Calculated properties

α-AlF3(01-12) carrying one AlF3 adspecies, reaction Al(NMe2)2* + F* + Ga(NMe2)3(g) → Al(NMe2)3* + GaF(NMe2)2(g) at the added Al atom (originally bonded to 5 F), cell area 1.92 nm² by HSE06-D3(BJ)//r2SCAN+rVV10 (remark: not checked against measurements) -> reaction energy of the ligand's uptake 0.54 eV
chlorinated monoclinic HfO2(-111), with 9.2 Cl per nm², reaction Hf(NMe2)2* + Cl* + HNMe2(g) → Hf(NMe2)3* + HCl(g) at a top Hf atom (originally bonded to 4 O and 3 Cl), 1.31 nm² cell by HSE06-D3(BJ)//r2SCAN+rVV10 (remark: not checked against measurements; includes the strain of a crowded layer; may include a rearrangement of the surface) -> reaction energy of the ligand's uptake 1.46 eV
fluorinated α-Al2O3(0001), with 10.2 F per nm², reaction Al* + F* + HI(g) → AlI* + HF(g) at a top Al atom (originally bonded to 3 F and 3 O), in a rebuilt form of the surface, 1.37 nm² cell by r2SCAN+rVV10 (remark: not checked against measurements; the starting site has a lower form; the surface has many rebuilt forms, and lower ones may exist) -> reaction energy of the ligand's uptake 0.27 eV